First-principles data

| formula | symmetry | case | method | remark | result | measured |
|---|---|---|---|---|---|---|
| Ni2Si | P-62m | - | PET-OMat-S (machine-learned potential) | - | heat of formation -0.54 eV/atom | Ni2Si (Pnma): formation enthalpy = -132 kJ/mol |
| L11 CuNi | - | - | DFT-r2SCAN | doubtful | net magnetization 0.13 μ_B/atom | - |
| Cd$_{4}$ZnHgSe$_{6}$ | P1, #1 | - | DFT-HSE06 | - | atomic volume 28.0 Å^3/atom | - |
| Au$_{2}$NiGa | P4/mmm, #123 | fixed Ir$_{2}$NiGa cell | PBEsol+SOC | - | electronic density of states near the Fermi level (within about 0.2 eV) 0.365 states/eV per atom; max. atomic spin moment m$_{s}$ 0.000 μ_B | - |
| ordered Cd$_{0.5}$Zn$_{0.5}$Se | P-4m2, #115 | -1% isotropic strain within the (001) plane | SevenNet-l3i5 (machine-learned potential) | - | atomic volume 26.5 Å^3/atom | - |
| Sn$_{2}$CrMoS$_{8}$ | P3m1, #156 | - | rVV10 | not the ground state | electronic density of states near the Fermi level (within about 0.4 eV) 0.270 states/eV per atom; spin polarisation near the Fermi level 32.23 %; max. atomic spin moment m$_{s}$ 2.285 μ_B | - |
| YbMn$_{2}$Sb$_{2}$ | P-3m1, #164 | - | DFT-r2SCAN | - | heat of formation -0.64 eV/atom | - |
| Na$_{2}$LiPO$_{4}$ | I-42m, #121 | - | r2SCAN+D3(BJ)-ATM | - | orientationally averaged electronic relative permittivity ε$_{r}$,∞ 2.266; long-wavelength index of refraction (isotropic average) 1.505; double refraction (n$_{e}$ − n$_{o}$) -0.007 | - |
| LaZnAl | Imm2, #44 | -2% isotropic strain within the (001) plane | SevenNet-0 (machine-learned potential) | without LO-TO splitting | highest optical phonon frequency at Γ 226 cm^-1 | - |
| WRu$_{2}$Zn | Fm-3m, #225 | at 7.5 GPa | DFT-HSE06 | - | theoretical electronic band gap 0.00 eV | - |
| Ba3MgO4 | Cmmm | - | DFT-r2SCAN | - | ρ$_{calc}$ 5.536 g/cm^3; mean nearest-neighbour (NN) spacing 2.396 Å; unit cell dimension a 7.474 Å; b lattice parameter 10.34 Å; unit-cell edge length c 3.886 Å; mean distance d$_{avg}$ of the 6 nearest atoms from the Mg site 2.517 Å | - |
| MgTaRu$_{2}$ | P4/mmm, #123 | - | MACE-MPA-0 (machine-learned potential) | - | elastic tensor component C$_{44}$ 66.19 GPa; ν (Hill average) 0.294; longitudinal wave speed c$_{L}$ in a polycrystal 5.185 km s⁻¹; transverse elastic wave velocity in the polycrystal 2.800 km s⁻¹; elastic-constant Debye temperature T$_{D}$ 371.4 K | - |
| TaNiGa | F-43m, #216 | +2% isotropic strain within the (001) plane | DFT-HSE06 | without LO-TO splitting | highest optical phonon frequency at Γ 264 cm^-1 | - |
| Be$_{2}$Cd$_{3}$S$_{3}$Te$_{2}$ | R3m, #160 | - | PET-OMat-S (machine-learned potential) | - | elastic tensor component C$_{44}$ 18.48 GPa; ν (Hill average) 0.370; longitudinal wave speed c$_{L}$ in a polycrystal 3.827 km s⁻¹; transverse elastic wave velocity in the polycrystal 1.740 km s⁻¹; elastic-constant Debye temperature T$_{D}$ 200.1 K | - |
| Rb4I3BrF4 | Amm2 | +1% uniaxial strain along [001] | DFT-r2SCAN | - | unit cell dimension a 5.832 Å; b lattice parameter 5.831 Å; unit-cell edge length c 20.98 Å; ρ$_{calc}$ 4.089 g/cm^3; mean nearest-neighbour (NN) spacing 2.650 Å; minimum first-shell coordination distance d$_{min}$ of F 2.473 Å | - |
| Zr2NiIn | P4/mmm | - | AM05 | - | average Fermi velocity 2.896 10⁵ m/s | - |